Calculated properties

When the orthorhombic NiWB2(111) surface in Pmma (ISPIN = 1) is calculated with r2SCAN, the surface energy γ is 2.36 J m⁻².